Compound & Space group & Case & Functional & Remark & Shortest Ir-Ir distance (among the unstrained crystal's neighbours, at the highest stress) [Å] & Longest Ir-Ir distance (among the unstrained crystal's neighbours, at the highest stress) [Å] \\
\hline
Ir & Fm$\bar{3}$m, No. 225 & (111)[11$\bar{2}$] shear superimposed on a constant hydrostatic tensile stress of 2 GPa, other stress components relaxed, stress and strain relative to the hydrostatic state & DFT (r2SCAN) & past the first instability in r2SCAN & 2.68 & 2.95 \\